DFT results

| formula | case | theory | remark | shortest bond length Ir-O [Å] | longest bond length Ir-O [Å] | shortest bond length Ir-O (to the surface) [Å] | longest bond length Ir-O (to the surface) [Å] | height above the adsorbate-free surface's top heavy atom [Å] |
|---|---|---|---|---|---|---|---|---|
| HfO<sub>2</sub>(-111) (monoclinic, hydroxylated, 2.3 terminal OH nm⁻² + 2.3 bridging OH nm⁻²) | Ir atom (in C10H14IrO4; bonded to 4 O, and to 2 O of the surface) of the adsorbed product of the step O-H* + Ir(acac)3 → O-Ir(acac)2* + Hacac, adsorbed at an areal density of 0.76/nm² | r²SCAN+rVV10 | the product may have lower forms | 1.99 | 2.04 | 2.00 | 2.09 | 1.0 |